According to DFT (PBEsol), HfAl7 [No. 225] (at the lattice parameters of HfGa7) has an average DOS within approximately ±0.2 eV of the Fermi level of 0.544 states/eV per atom.
According to r2SCAN meta-GGA, In2Au3P5 [R3m] has an average DOS within approximately ±0.2 eV of the Fermi level of 0.511 states/eV per atom, a shear modulus (VRH average) of 9.75 GPa, a Hill Young's modulus EH of 28.14 GPa, an elastic stiffness c11 of 111.2 GPa, an elastic stiffness c12 of 77.68 GPa and an elastic stiffness c13 of 66.93 GPa.
According to rVV10, NbTiSSe3 [P3m1] has an average DOS within approximately ±0.2 eV of the Fermi level of 0.647 states/eV per atom, a shear modulus (VRH average) of 18.50 GPa, a Hill Young's modulus EH of 48.79 GPa, an elastic stiffness c11 of 132.4 GPa, an elastic stiffness c12 of 45.29 GPa and an elastic stiffness c13 of 15.21 GPa.
According to DFT (PBEsol), Au4Al3 [No. 139] has an average DOS within approximately ±0.2 eV of the Fermi level of 0.155 states/eV per atom, a shear modulus (VRH average) of 36.27 GPa, a Hill Young's modulus EH of 99.92 GPa and a polycrystalline Poisson's ratio ν (Hill average) of 0.377.
At the AM05 level, Sc2NiSb [Amm2] (on the lattice of Sc2NiAs) shows an average DOS within approximately ±0.2 eV of the Fermi level of 0.661 states/eV per atom and a ⟨vF⟩ of 2.745 10⁵ m/s.
At the PBEsol+U level, YRhSi [No. 129] shows an average DOS within approximately ±0.2 eV of the Fermi level of 0.644 states/eV per atom.
According to HSE06 hybrid DFT, LaPd2Al [No. 59] (at the lattice parameters of SrPd2Al) (remark: doubtful) has an average DOS within approximately ±0.2 eV of the Fermi level of 0.455 states/eV per atom.
At the v2-sregTM level, Hf3NbAl2 [No. 164] shows an average DOS within approximately ±0.2 eV of the Fermi level of 0.884 states/eV per atom.
At the HSE06 hybrid DFT level, Ba3Ca [No. 225] (at the lattice parameters of Ba3Sr) shows an average DOS within approximately ±0.2 eV of the Fermi level of 1.556 states/eV per atom.
According to DFT (PBEsol), CaMgAgAuCd [No. 20] has an average DOS within approximately ±0.2 eV of the Fermi level of 0.492 states/eV per atom.
At the revTPSS level, YCo3B2 [No. 191] shows an average DOS within approximately ±0.2 eV of the Fermi level of 0.568 states/eV per atom.
At the PBEsol+D3(BJ)+SOC level, Si4GeC3 [No. 215] (+1.6% biaxial strain parallel to (001), zero out-of-plane strain) shows an average DOS within approximately ±0.2 eV of the Fermi level of 0.128 states/eV per atom.
At the AM05 level, CdN2 [No. 191] shows an average DOS within approximately ±0.2 eV of the Fermi level of 0.254 states/eV per atom and a ⟨vF⟩ of 3.758 10⁵ m/s.
At the optB88-vdW level, TaZr2S6 [P-3m1] shows an average DOS within approximately ±0.2 eV of the Fermi level of 0.323 states/eV per atom.
At the BLYP level, TaPt3 [Pm-3m] shows an average DOS within approximately ±0.2 eV of the Fermi level of 1.467 states/eV per atom and a ⟨vF⟩ of 2.277 10⁵ m/s.
According to vdW-DF-C09, Y4PdZn2Al [No. 166] has an average DOS within approximately ±0.2 eV of the Fermi level of 0.656 states/eV per atom.
According to OFR2, ScAgGa2 [No. 123] has an average DOS within approximately ±0.2 eV of the Fermi level of 0.473 states/eV per atom and a ⟨vF⟩ of 6.741 10⁵ m/s.
At the HSE06 hybrid DFT level, Sc2TaC2 [No. 15] shows an average DOS within approximately ±0.2 eV of the Fermi level of 0.263 states/eV per atom.
At the HISS level, Ag2In [No. 63] (+1.5% biaxial strain parallel to (001), zero out-of-plane strain) shows an average DOS within approximately ±0.2 eV of the Fermi level of 0.238 states/eV per atom, an E(ε) − E(0) of 4.341 meV atom⁻¹ and a mean in-plane stress σ∥ (positive = tensile) of 2.328 GPa.
At the r2SCAN meta-GGA level, CoB [No. 63] (+2.25% [010]/[100] shear strain) shows an average DOS within approximately ±0.2 eV of the Fermi level of 0.322 states/eV per atom, a ⟨vF⟩ of 3.317 10⁵ m/s, an E(ε) − E(0) of 2.009 meV atom⁻¹ and a shear stress τ of 3.781 GPa.
At the r2SCAN meta-GGA level, hexagonal Sb2Te (uniaxial strain ε = -0.8% along [1-100]) shows an average DOS within approximately ±0.2 eV of the Fermi level of 0.073 states/eV per atom.
At the PBEsol+D3(BJ) level, CaLa2Zn [No. 123] ((100) in-plane biaxial strain of -0.8%) shows an average DOS within approximately ±0.2 eV of the Fermi level of 0.887 states/eV per atom, a ⟨vF⟩ of 2.695 10⁵ m/s, an E(ε) − E(0) of 0.542 meV atom⁻¹ and a mean in-plane stress σ∥ (positive = tensile) of -0.335 GPa.
At the r2SCAN meta-GGA level, SnPbSi [No. 156] (at the lattice parameters of SnGeSi) shows an average DOS within approximately ±0.2 eV of the Fermi level of 0.159 states/eV per atom.
According to LDA (VWN), Ti2W2CN [I-4m2] has an average DOS within approximately ±0.2 eV of the Fermi level of 0.734 states/eV per atom.